We ran DFT (PBE) on AgLi4Br5 (space group I4/mmm) (1 GPa) and found that its hole mass (harmonic mean over directions) is 0.501 m_e. We ran AM05 on GeSi2 (space group Cm) (4 GPa) and found that its hole mass (harmonic mean over directions) is 0.203 m_e. When TaYO4 (space group P-4m2) is calculated with r2SCAN meta-GGA, the hole mass (harmonic mean over directions) is 1.415 m_e. When ZrIn2PbO6 (space group R32) is calculated with mBJ, the hole mass (harmonic mean over directions) is 2.436 m_e.